Computed values

HSE06+D3 run on beta-OPb (Pbcm) finished: calculated bandgap energy = 2.94 eV [observed: band gap 2.8 eV (massicot (β), approximate value)]
DFT-r2SCAN run on tetragonal MnO6Sn2 (P42/mnm) finished: calculated bandgap energy = 1.51 eV
DFT-r2SCAN run on tetragonal B8MoRh18Zn10 (P4/mbm) finished: calculated bandgap energy = 0.00 eV
DFT-r2SCAN run on trigonal CdLi2O2 (P-3m1) finished: calculated bandgap energy = 2.66 eV
HSE06+D3 run on Ga2SeS (P-3m1) finished: calculated bandgap energy = 1.97 eV
DFT-HSE06 run on YInSe2 (R-3m) finished: calculated bandgap energy = 1.17 eV
DFT-r2SCAN run on tetragonal Ni2P2Pr (I4/mmm) (remark: 4f levels left out) finished: calculated bandgap energy = 0.00 eV
r²SCANh run on AgRhS2 (P21/m) finished: calculated bandgap energy = 1.57 eV